When trigonal HfS3Se7Ti4 (space group P3m1) (on the lattice of HfSn4S3Se7) is calculated with rVV10, the lowest zone-center optical phonon frequency (negative if imaginary) is -72.29 1/cm.